Calculated properties

ThNiIn(10-10) surface (P-62m, No. 189), 18.8 Å slab by r2SCAN -> mean nearest-neighbour distance 2.799 Å, separation of the film's two opposite outermost atomic planes 17.54 Å, shortest interatomic distance 2.619 Å
AgPb(110) surface (Pm-3m, No. 221), 12.9 Å slab by PBE -> mean nearest-neighbour distance 3.101 Å, separation of the film's two opposite outermost atomic planes 10.54 Å, shortest interatomic distance 3.071 Å
Mg3P2 (P-3m1), (11-20) surface, 6.2 Å film by PBEsol -> mean nearest-neighbour distance 2.551 Å, separation of the film's two opposite outermost atomic planes 4.378 Å, shortest interatomic distance 2.505 Å
W3NbSe2Te6 (Pm), sheet, 1 layer by PBE+D3(BJ) -> mean nearest-neighbour distance 2.684 Å, thickness between the outermost atoms 10.74 Å, unit-cell parameter a 3.405 Å, unit-cell parameter b 6.259 Å
ZnInAlO₄(11-20) surface (R3m, No. 160), 6.6 Å slab by PBE -> mean nearest-neighbour distance 1.917 Å, separation of the film's two opposite outermost atomic planes 5.250 Å, shortest interatomic distance 1.778 Å
MgPt₂Al, (001) slab, ca. 10 Å thick, in the ordered crystal's own setting, outermost Mg sites occupied by Ag by PBEsol -> mean nearest-neighbour distance 2.554 Å, thickness between the outermost atoms 8.749 Å, separation between a replacement atom and the closest atom in the rest of the thin film 2.745 Å
löllingite (iron diarsenide), (010) surface, 9.0 Å slab by PBE (remark: doubtful) -> mean nearest-neighbour distance 2.321 Å, separation of the film's two opposite outermost atomic planes 7.815 Å, shortest interatomic distance 2.251 Å
InGaO₃(0001) surface (R-3, No. 148), 4.7 Å slab by PBEsol -> mean nearest-neighbour distance 1.994 Å, separation of the film's two opposite outermost atomic planes 3.039 Å, shortest interatomic distance 1.992 Å
manganous sulfide, (001) slab, thickness ≈ 12 Å, Ni substituted for the outermost Mn by PBEsol -> mean nearest-neighbour distance 2.274 Å, thickness between the outermost atoms 9.949 Å, separation between a replacement atom and the closest atom in the rest of the thin film 2.191 Å
CoCuAl₂(100) surface (Pmn2₁, No. 31), 8.3 Å slab by PBEsol -> mean nearest-neighbour distance 2.412 Å, separation of the film's two opposite outermost atomic planes 6.809 Å, shortest interatomic distance 2.339 Å
SrAlGe, (11-20) slab, ca. 11 Å thick, in the ordered crystal's own setting, outermost Al sites occupied by Zn by PBEsol -> mean nearest-neighbour distance 2.695 Å, thickness between the outermost atoms 8.871 Å, separation between a replacement atom and the closest atom in the rest of the thin film 2.380 Å
ordered Hf₀.₅Ti₀.₅Si(100) surface (Pmn2₁, No. 31), 5.5 Å slab by PBEsol -> mean nearest-neighbour distance 2.476 Å, separation of the film's two opposite outermost atomic planes 3.920 Å, shortest interatomic distance 2.382 Å
LaCo2B2 (I4/mmm), (100) surface, 3.6 Å film by PBEsol -> mean nearest-neighbour distance 2.069 Å, separation of the film's two opposite outermost atomic planes 2.078 Å, shortest interatomic distance 1.886 Å
Fe₂PtNi(010) surface (C2/m, No. 12), 6.7 Å slab by PBE -> mean nearest-neighbour distance 2.482 Å, separation of the film's two opposite outermost atomic planes 5.297 Å, shortest interatomic distance 2.434 Å
rutile titanium(IV) oxide(001) surface, 7.4 Å slab by PBEsol -> mean nearest-neighbour distance 1.864 Å, separation of the film's two opposite outermost atomic planes 5.897 Å, shortest interatomic distance 1.799 Å
Ag₂Ni₃Sn₂(001) surface (C2/m, No. 12), 10.2 Å slab by PBE -> mean nearest-neighbour distance 2.548 Å, separation of the film's two opposite outermost atomic planes 8.326 Å, shortest interatomic distance 2.451 Å